Relaxed structures from a DFT study of Bi on Zn's site in MgZnSe2 (P-4m2)

They can include metastable forms and reference structures, such as a clean host or a free molecule. Learned potentials proposed many of the starting structures, and made any amorphous part.

A periodic cell (BiMg12Se24Zn11, charge -3), relaxed in DD-RSH-CAM:
48
Lattice="-4.0806 -8.1612 -5.8158 4.0806 -8.1612 5.8158 -8.1612 4.0806 5.8158" pbc="T T T"
Zn -1.948 -10.108 -2.767
Zn -6.39 -6.138 -2.698
Se -1.875 -12.224 -1.508
Se -1.969 -8.161 -1.36
Se -6.303 -4.082 -1.391
Se -6.109 -8.181 -1.334
Se -2.106 -3.995 -1.329
Mg -3.872 -12.363 0.047
Mg -4.163 -3.954 0.039
Mg -3.97 -8.163 0.067
Mg 0.012 -8.215 0.092
Mg -8.187 -8.092 0.104
Mg -12.061 -3.951 0.073
Mg -0.109 -4 0.108
Mg -8.534 -3.857 0.053
Se -0.845 -14.246 1.25
Se -7.339 -1.993 1.293
Se -4.071 -10.272 1.488
Se 0.05 -6.109 1.541
Se -8.191 -5.973 1.457
Se -4.006 -6.041 1.482
Se -0.016 -10.274 1.559
Bi -10.218 -1.99 1.649
Se 0.133 -1.949 1.583
Se -3.892 -2.005 1.678
Zn -6.11 -5.976 2.748
Zn -6.154 -10.247 2.828
Zn -2.061 -10.256 2.95
Zn -1.99 -6.141 2.935
Zn 1.973 -10.256 3.022
Zn 2.067 -6.133 2.992
Zn -1.85 -2.017 2.998
Zn -5.884 -1.998 3.169
Se -6.136 -8.069 3.982
Se -6.236 -12.371 4.057
Se -2.101 -8.168 4.311
Se 2.077 -8.18 4.34
Se -6.066 -4.116 4.398
Se -1.901 -4.107 4.38
Se -6.168 0.057 4.463
Mg -4.354 -8.335 5.782
Mg -0.007 -8.243 5.819
Mg -3.991 -4.169 5.834
Mg -7.859 -8.262 5.872
Se -4.27 -6.24 7.235
Se -0.188 -6.234 7.34
Se -4.13 -2.076 7.259
Zn -2.264 -6.283 8.595

A periodic cell (BiMg12Se24Zn11, net moment 1 μB), relaxed in DD-RSH-CAM:
48
Lattice="-4.0806 -8.1612 -5.8158 4.0806 -8.1612 5.8158 -8.1612 4.0806 5.8158" pbc="T T T"
Zn -6.289 -6.089 -2.871
Se -2.087 -12.305 -1.538
Se -6.114 -8.126 -1.49
Se -6.117 -4.067 -1.51
Se -2.036 -4.066 -1.505
Se -2.038 -8.511 -1.226
Mg -4.09 -12.231 0.009
Mg -8.146 -8.109 0.027
Mg -8.152 -4.051 -0.013
Mg -4.052 -4.028 -0.022
Mg -0.032 -4.008 -0.02
Mg -4.152 -8.151 0.104
Se -0.392 -14.215 1.294
Se -7.738 -1.929 1.301
Se -4.12 -10.218 1.546
Se -0.003 -10.21 1.528
Se -8.133 -6.069 1.531
Se -4.075 -6.061 1.506
Se 0.011 -6.058 1.464
Se -3.975 -2.002 1.509
Se 0.039 -1.979 1.509
Bi -10.19 -2.586 2.514
Zn -6.148 -10.192 2.936
Zn -2.056 -10.191 2.903
Zn 2.01 -10.234 2.942
Zn -10.185 -6.227 2.889
Zn -6.091 -6.078 2.922
Zn -2.009 -6.067 2.869
Zn -1.97 -2.009 2.921
Zn -5.935 -1.961 2.975
Se -2.007 -8.108 4.238
Se -6.141 -12.216 4.334
Se 1.993 -8.167 4.266
Se -6.117 -8.13 4.316
Se -2.031 -4.051 4.305
Se -6.103 -4.031 4.315
Se -6.107 0.064 4.354
Mg -8.206 -8.057 5.735
Mg -4.026 -8.021 5.738
Mg 4.019 -8.156 5.76
Mg -0.013 -8.142 5.806
Mg -4.059 -4.035 5.817
Mg -8.075 -4.071 5.9
Se -4.129 -6.064 7.321
Se -0.113 -6.11 7.316
Se -4.077 -2.002 7.318
Zn -2.117 -6.089 8.731
Zn -6.13 -2.073 8.692
